First-principles data

r2SCAN predicts that LaLuAl₂O₆ (space group R32) (-2.4% biaxial strain in the (0001) plane) has a mean atomic volume of 10 Å^3/atom.

PET-OMAD-S (machine-learned potential) predicts that Al2AsP (space group Imm2) has a mean atomic volume of 17 Å^3/atom.